[DFT-r2SCAN] PdCu₂Cr in Fm-3m, #225 (remark: not the ground state): volume = 13.5 Å³/atom
[DFT (LDA)] AuCuSr₂O₄ in C2/m, #12 (remark: doubtful): harmonic mean of the directional hole effective masses = 1.685 m0
[DFT-r2SCAN] pyrochlore Ru₂Lu₂O₇: formation energy per atom = -2.45 eV/atom
[r²SCAN+SOC] AlPt₂Cr in P4/mmm, #123, using the CrPt₂Ga cell parameters: electronic density of states near the Fermi level (within about 0.4 eV) = 0.325 states/eV per atom, maximum spin magnetic moment on a single atom = 3.582 Bohr magnetons, maximum on-site orbital magnetic moment (absolute value) = 0.044 Bohr magnetons